Simulation summary

GGA-PBEsol predicts that Cu replacing Pt (CuPt) in In5PtZr [P4/mmm, No. 123] (1 of 4 replaced) (remark: doubtful) has a substitutional energy of 1.6 eV.
WC predicts that Rb substituting for K (next to 6 Br) in K5HBr4 [I4/mmm] (1 in 15) (remark: doubtful: it includes the strain energy of another functional's geometry) has a substitutional energy of 0.1 eV.